the reaction Cu(Cp)* → Cu* + (Cp)* on Cu(111) by rev-vdW-DF2 → Cu-C distance in the transition state (breaking bond) 2.59 Å, magnitude of the transition state's imaginary frequency (rigid slab) 60 cm-1, net Bader charge on the adsorbate in the transition state -0.26 e, zero-point correction to the forward barrier -0.06 eV